DFT results

Ag2GaBTe2Se2 [C2, no. 5] by r²SCAN → formation energy -0.21 eV per atom
CaIr2Ge2 [I4/mmm, no. 139] by PBEsol+SOC → density of states within about 0.2 eV of the Fermi level 0.286 states/eV per atom
Sn4Te4SeS [P2/m, no. 10] by r2SCAN+rVV10 → density 6.218 g/cm³, mean distance to the nearest neighbour 2.915 Å, lattice constant a 7.196 Å, lattice constant b 4.144 Å, lattice constant c 10.08 Å, β of the conventional cell 103.2 °
Cs2TiSe3 [Cmcm, no. 63], (010)-plane biaxial strain: +2% by HSE06 → lowest optical phonon at the zone centre (negative if imaginary) 29.67 cm⁻¹
LaAu4 [I4/mmm, no. 139] by GGA-PBEsol → lattice constant a 6.585 Å, lattice constant c 4.832 Å, density 14.69 g/cm³, mean distance to the nearest neighbour 2.744 Å
MgTaN2 [I41/amd, no. 141] by GGA-PBEsol → volume 10.1 Å³ per atom
NaAlH4 [Cmcm, no. 63] by DD-RSH-CAM → computed band gap 8.02 eV
MgPb2SnSe4 [C2/m, no. 12], under 2 GPa pressure by PET-OMat-S (machine-learned potential) (remark: without LO-TO splitting) → highest zone-center phonon 198 cm⁻¹
Mg5Co [P4/mmm, no. 123] by WC → density of states within about 0.2 eV of the Fermi level 0.494 states/eV per atom
Ta2AuAl [I4/mmm, no. 139] by SCAN → density of states within about 0.2 eV of the Fermi level 0.538 states/eV per atom, mean Fermi velocity 4.776 10⁵ m/s
Ba3CaFeRuO9 [P3m1, no. 156] by HSE06 → computed band gap 1.63 eV
Sr2LaNbO6 [C2/m, no. 12] by HSE06 (remark: doubtful) → electron effective mass 0.81 electron masses